Simulation summary

rSCAN gives a 2D sheet of MoReS$_4$ a density of electronic states g(E) within roughly 0.2 eV on either side of the Fermi level of 0.563 states/eV per atom.